Simulation summary

compound  theory  n-type SBH [eV]  p-type SBH [eV]
Ru2Si on Ge(110)  r2SCAN with HSE06 band edges  0.45  0.20